r2SCAN+rVV10 gives the reaction HfCp(NMe2)3 → C11H22HfN3* + H* (by C-H scission; HfCp(NMe2)3 = (cyclopentadienyl)tris(dimethylamido)hafnium) at a full inhibitor layer of benzenethiol (bound by PhSH → C6H5* + S* + ½ H2; 1.9 per nm²) on Ru(0001) (clean surface) (1.57 nm² of surface per supercell) (remark: the inhibitors move aside, over an unknown barrier) a C–H distance of the forming or breaking bond in the activated complex of 1.60 Å, a H–Ru distance of the forming or breaking bond in the activated complex of 4.05 Å and a C–Ru distance of the forming or breaking bond in the activated complex of 2.35 Å.
ωB97M-V//ωB97X-D3(BJ) predicts that gaseous Ir(CO) (name: carbonyliridium) has a spin degeneracy of the electronic ground state of 2.
r²SCAN predicts that an H atom (neighbours Zn at 1.75 Å (which has 3 O), Ga at 1.76 Å (3 O); nearest O at 2.45 and 2.50 Å) at an O vacancy holding one H (charge -1; as H on metal; the missing O was bonded to 2 Ga and 2 Zn; nearest metals Ga at 1.1 Å, Ga at 1.7 Å, Zn at 2.5 Å, Ga at 3.2 Å and Zn at 3.4 Å) in amorphous Ga-Zn-O with Ga:Zn = 2:1 (remark: such values missed their lab check, which had only other elements; a learned potential made the glass; metals trap two of the electrons, and in HSE06 such forms are almost never as stable as charge +1; includes a lasting rearrangement of the glass) has a quadrupolar coupling C_Q(²H) of 0.049 MHz and a quadrupolar asymmetry parameter η$_Q$ of 0.58.
r²SCAN predicts that Mn migration by the interstitial mechanism in diamond-cubic Ge (Fd-3m) (path: the lowest for long-range travel, charge +2) (remark: this method missed its lab check) has a minimum eigenvalue of ΔP$_{ij}$ = P$_{ij}$(saddle) − ⟨P$_{ij}$(ground state)⟩, averaged over orientations, P being the elastic dipole tensor (positive for expansion) of 1.6 eV, a middle eigenvalue of ΔP = P$_{saddle}$ − ⟨P$_{ground}$ state⟩, with ⟨ ⟩ the average over orientations (positive for lattice expansion) of 2.5 eV and a largest principal value of the saddle-point elastic dipole tensor relative to the orientationally averaged ground-state dipole tensor (positive for lattice expansion) of 2.5 eV.
HSE06 ΔSCF on r2SCAN geometries predicts that the vacancy–hydrogen complex (V$_\text{Ga}$–H$_\text{i}$) in CuAu-I ordered GaInAs$_2$ (P-4m2, no. 115) (In and Ga in alternate (001) planes (the real alloy is mostly random), charge -2, atom: Ga with 4 As at 2.42 to 2.52 Å, 4.1 Å from the defect) (remark: such values missed their lab check, which had only other elements; one k-point can split like atoms by about 0.3 eV) has a Ga 2p core-electron binding energy shift (ΔCEBE) relative to the pristine lattice of -0.61 eV.
scalar-relativistic r2SCAN gives an isolated pair of neutral Bi atoms (lowest electronic state found, spin-unrestricted) a number of spin-up minus spin-down electrons with the atoms 1.2 Å apart of 0.00, a number of spin-up minus spin-down electrons with the atoms 1.3 Å apart of 0.00, a number of spin-up minus spin-down electrons with the atoms 1.4 Å apart of 0.00, a number of spin-up minus spin-down electrons with the atoms 1.5 Å apart of 0.00, a number of spin-up minus spin-down electrons with the atoms 1.6 Å apart of 0.00 and a number of spin-up minus spin-down electrons with the atoms 1.8 Å apart of 0.00.
ωB97M(2)//PBE0-D3(BJ) gives the gas-phase reaction WCl6 → WCl5 + Cl (remark: spin-orbit coupling is treated only roughly) a Δ$_r$H(298 K) of 205.3 kJ mol⁻¹.
r2SCAN-D4//ωB97X-D3(BJ) gives the gas-phase dissociative electron attachment e⁻ + SnH2(tBu) → SnH(tBu) + H⁻ (remark: not checked against measurements) a thermodynamic threshold (T = 0 K) of 1.50 eV.
ωB97M-V//ωB97X-D3(BJ) predicts that the gas-phase dissociative ionization e⁻ + NMe → N⁺ + CH3 + 2 e⁻ (remark: not checked against measurements) has a thermodynamic threshold (T = 0 K) of 17.76 eV.
r²SCAN gives SiO$_2$-capped RuSi(110) in the CsCl structure, thin cap generated by melt-quench (37 atoms/nm² layer, averaged over 2 samples, 96 Å² surface cell) (remark: not checked against measurements; a learned potential made the layer; a wider cell would probably scatter more) a share of surface-reflected electrons that conserve k∥ of 0.82 and a fraction of electrons undergoing interband reflection of 0.22.
r²SCAN predicts that an O atom (bonded to 3 In and 1 Zn; 2.74 Å from the defect) at interstitial H (charge +1; as a hydroxyl; nearest metals Zn at 2.3 Å, Zn at 2.5 Å, In at 2.5 Å, In at 2.6 Å and In at 2.8 Å) in amorphous-phase InGaZnO$_4$ (remark: not checked against measurements; a learned potential made the glass; without the cell's charged background, about 0.2 eV higher per unit of positive charge; with the core hole its sign may differ) has an initial-state O 1s core-level binding energy shift relative to the O average in the defect-free film of -0.40 eV and a change in the atom's initial-state O 1s binding energy on introducing the defect of 0.09 eV.
RPBE//rev-vdW-DF2 predicts that C$_2$H$_5$* dissociation into C$_2$H$_4$* and H* on the Si-terminated C49-TiSi$_2$(021) surface (a < c < b) has a reaction barrier measured from the adsorbed reactant of 1.77 eV.
r2SCAN-D4//ωB97X-D3(BJ) predicts that the gas-phase dissociative ionization e⁻ + AlH3(NMe3) → AlH3⁺ + NMe3 + 2 e⁻ (remark: not checked against measurements) has a thermodynamic threshold (T = 0 K) of 11.57 eV.
ωB97M-V/C-PCM//B3LYP-D4 predicts that acid attack by aqueous H$_3$O⁺ on the silicon nitride model cluster Si(NH$_2$)$_2$F-NHSiH$_3$ with hydrolysis of its Si–N bond (1 further explicit water, etchant at 1 mol/L, associative path) (remark: this method missed its lab check; with so few waters the separated reactants lie too high, so the etchant seems too reactive) has a relative Gibbs energy of intermediate 3 (adduct, 25 °C, separated reactants = 0) of -129.5 kJ mol⁻¹, a free energy of the Si–N bond-breaking transition state TS4 relative to the isolated reactants at 25 °C of -112.4 kJ mol⁻¹ and a G$_{rel}$ of the product complex (25 °C, reference: infinitely separated reactants) of -141.0 kJ mol⁻¹.
HSE06 on r2SCAN+rVV10 geometries predicts that planar-constrained hexagonal h-AlN with 8.33% of the cations replaced by Ca and 8.33% by Si (zero pressure, one Al$_{40}$Ca$_4$Si$_4$N$_{48}$ SQS) (remark: this method missed its lab check) has a calculated band gap (counting any defect levels) of 4.20 eV.
r2SCAN+rVV10 gives adsorbed OH on a bare monoclinic HfO$_2$ (-111) surface (not dissociated, surface concentration 0.76E14 cm-2) a Q$_{Bader}$(adsorbate), net of -0.70 e, a VL shift upon adsorption of -0.09 eV and an adsorbate spin magnetic moment from Hirshfeld partitioning (absolute value) of 0.00 μB.
r2SCAN ΔSCF on r2SCAN+rVV10 geometries predicts that an S atom (bonded to 2 C, and to Mo of the surface) of intact adsorbed thiophene on bare Mo(110) slab (adsorbed at a surface density of 0.89 × 10¹⁴ per cm²) (remark: not checked against measurements; at best metastable, as a reacted form is lower) has a core-level S 2p3/2 binding-energy shift (relative to S bonded to 2 C in gaseous thiophene, after adding the adsorbate-free surface's work function) of -2.03 eV, an initial-state part of the S 2p3/2 shift (relative to S bonded to 2 C in gaseous thiophene, after adding the adsorbate-free surface's work function) of 1.17 eV and a final-state (screening) part of the S 2p3/2 shift (relative to S bonded to 2 C in gaseous thiophene, after adding the adsorbate-free surface's work function) of -3.20 eV.
r²SCAN predicts that H_i in a-In-Ga-Zn-O (In:Ga:Zn = 2:1:1) (averaged over sites) (remark: a learned potential made the glass; not checked against measurements; some of its traps are shallow in r2SCAN, and may ionise in a larger cell) has a ΔE(hydride → OH beside 2 trapped e⁻, q = -1) of -0.44 eV.
PBE0-D3(BJ) predicts that gaseous Fe(acnac)2 (acnac: 4-methylamino-3-penten-2-onato) has a triplet energy relative to the quintet of 57.0 kJ mol⁻¹.
ωB97M-V/C-PCM//B3LYP-D4 predicts that aqueous Ge-H scission on germanium (GeH$_2$(GeH$_3$)-H cluster) with F⁻ as the etching species (with 3 extra water molecules treated explicitly, 1 mol L⁻¹ etchant, direct pathway involving no adduct) (remark: this method missed its lab check; ωB97M-V's barriers for Ge and SiGe are far above those from measured etch rates) has a Gibbs energy of activation at 25 °C taken as the largest increase from the reactants or any preceding minimum of 174.5 kJ mol⁻¹ and a log10 k (Eyring, per bond, k in s⁻¹, 25 °C, 1 M etchant) of -17.8.
scalar-relativistic CCSD(T) predicts that an isolated pair of neutral F and Sr atoms (lowest electronic state found, head-on collision, by centre-of-mass energy) (remark: not checked against measurements) has a minimum internuclear distance at a collision energy of 1 eV of 1.494 Å, a minimum internuclear distance at a collision energy of 3 eV of 1.438 Å, a minimum internuclear distance at a collision energy of 10 eV of 1.303 Å, a minimum internuclear distance at a collision energy of 30 eV of 1.103 Å, a minimum internuclear distance at a collision energy of 100 eV of 0.866 Å and a minimum internuclear distance at a collision energy of 300 eV of 0.662 Å.
r2SCAN+rVV10 gives the reaction O-H* + HfCpCl3 → O-HfCl3* + CpH (HfCpCl3 = trichloro(cyclopentadienyl)hafnium) on Cu$_2$O(100) with 5.6 bridging OH/nm² (model of native copper oxide) (1.43 nm² of surface per supercell) (remark: this method missed its lab check on barriers) a transition-state level, with the zero of energy at the separated reactants of -0.45 eV.
HSE06 predicts that oxygen vacancy near the SiO$_2$/GaN(1-100) interface (layer: amorphous SiO$_2$, distance from interface 2: 5.4 Å, bonded atoms: 2 Si) (remark: one site in one model; this method missed its lab check) has a trap energy E$_T$ − E$_V$ for the +2/0 transition, with respect to the GaN valence band of 0.69 eV, an E$_{CBM}$(GaN) − ε(+2/0) of 2.53 eV, an E(+2/0) − E$_V$, with E$_V$ of amorphous SiO$_2$ of 1.78 eV and an energy from the +2/0 transition level up to the amorphous SiO$_2$ CBM of 5.69 eV.
rev-vdW-DF2//r2SCAN+rVV10 gives the reaction MoOCl4 → MoOCl3* + Cl* on amorphous Al$_2$O$_3$ slab terminated by 7.2 F per nm² (1.11 nm² of surface per supercell) (remark: r2SCAN+rVV10 missed its lab check on barriers; includes a rearrangement of the surface; one patch of a glass that a learned potential made; the slab has a lower form) an activation barrier from the adsorbed state of 0.60 eV.
r2SCAN+rVV10 gives NH3 adsorbed on bare Pd(111) (coverage 0.95 per nm², intact) a Q$_{Bader}$(adsorbate), net of 0.19 e and an adsorbate-induced work function change of -0.94 eV.
transition-state theory on rev-vdW-DF2//r2SCAN+rVV10 gives bis(ethylcyclopentadienyl)ruthenium adsorbed on clean TiN(100) (lateral cell area 1.16 nm², under 10 Pa of gas) (remark: not checked against measurements; its electronic state is in doubt) a log10 of the equilibrium fractional coverage by the intact molecule at 250 °C, ignoring reactions of -6.3.
r2SCAN + transition-state theory with r2SCAN vibrations predicts that IrSi (iridium monosilicide) (Pnma, no. 62) (stoichiometric composition) (remark: this method missed its lab check on diffusion in compounds; the perfect crystal would probably distort at 0 K; a lower path may exist; the crystal distorts easily, so it may depend on the cell; may not be converged with the cell's size) has an E$_a$(D$_f$.u., ∥ a, 300 °C) for net transport of whole formula units, non-tracer of 4.14 eV, a base-10 logarithm of the formula-unit diffusion coefficient for net, non-tracer transport parallel to a, in cm²/s, at 100 °C of -58.3, a base-10 logarithm of the formula-unit diffusion coefficient for net, non-tracer transport parallel to a, in cm²/s, at 300 °C of -38.8, a base-10 logarithm of the formula-unit diffusion coefficient for net, non-tracer transport parallel to a, in cm²/s, at 400 °C of -33.4, a pre-exponential D$_0$ of the net-transport diffusivity of entire formula units in the a direction (not a tracer diffusivity) of 0.004 cm²/s and an activation volume for net-transport (non-tracer) diffusion of whole formula units along the a axis of 0.63 atomic volumes.
r2SCAN+SOC gives AuCu I (remark: not checked against measurements; the lattice has imaginary phonons at 295 K in one or more functionals) an areal ballistic conductance for transport normal to the (001) plane of 0.860 ×10¹⁵ S/m², an areal ballistic conductance for transport normal to the (100) plane of 0.947 ×10¹⁵ S/m², an areal ballistic conductance for transport normal to the (110) plane of 0.898 ×10¹⁵ S/m², an areal ballistic conductance for transport normal to the (101) plane of 0.881 ×10¹⁵ S/m², an areal ballistic conductance for transport normal to the (111) plane of 0.924 ×10¹⁵ S/m² and an orientation-averaged ballistic conductance per unit area of 0.906 ×10¹⁵ S/m².
rev-vdW-DF2 predicts that C2H5 adsorbed on Ni/Si-terminated NiSi(111) (remark: this method missed its lab check) has a formation energy with CH$_4$(g) and H$_2$(g) as reference states of 0.16 eV.
r2SCAN + Landauer transport gives the hcp Ru(0001)/TiN(001)/hcp Ru(0001) sandwich with 6 atomic layers of rock-salt TiN (bottom layer first, near-coincidence cell with 16, 11 and 16 surface unit cells, strain no more than 2.1%, twist angles between neighbouring crystals' close-packed directions θ$_1$ = 4°, θ$_2$ = 4°) (remark: this method missed its lab check on sharp joins of pure metals; an idealized interface; a lower structure may exist) an ASR (area-specific resistance) of 2.03 fΩ m², a 1 − T̄ (T̄ = mean electron transmission probability) of 77.4 % and a Landauer–Büttiker conductance per unit area of 0.3813 ×10¹⁵ S/m².
r²SCAN predicts that a Zn atom (bonded to 4 O; 3.21 Å from the defect) at interstitial H (charge -1; as a hydroxyl; nearest metals In at 2.3 Å, In at 2.7 Å, Zn at 2.8 Å, In at 2.8 Å and Zn at 3.0 Å) in amorphous In-Zn oxide (In:Zn = 1:1) (remark: such values missed their lab check; a learned potential made the glass; it may ionize in a larger cell; metals trap two of the electrons, and in HSE06 such forms are almost never as stable as charge +1; includes a lasting rearrangement of the glass) has a ⁶⁷Zn NQCC (C_Q) of 13.6 MHz and a quadrupolar asymmetry parameter η$_Q$ of 0.81.
r2SCAN+rVV10 gives a short-circuited TiN(111)/Al$_{0.67}$Sc$_{0.33}$N(0001)/TiN(111) capacitor with a wurtzite film and Ti-terminated electrodes (idealized single-domain stack with sharp interfaces, film of 6 cation planes with minority cations ordered in zigzag chains, its in-plane lattice imposed on TiN (NaCl prototype)) (remark: not checked against measurements; the electrode is strained by up to 5.6%; the film is so thin that its interfaces distort its middle) a polarization along the film normal for the mid-film geometry at zero electric field, with respect to the layered hexagonal structure of 112.9 μC/cm2, a dielectric displacement at the film centre of 118.5 μC/cm2 and an out-of-plane strain ε$_{33}$ at the film's midplane (reference: bulk at the same in-plane lattice) of 0.9 %.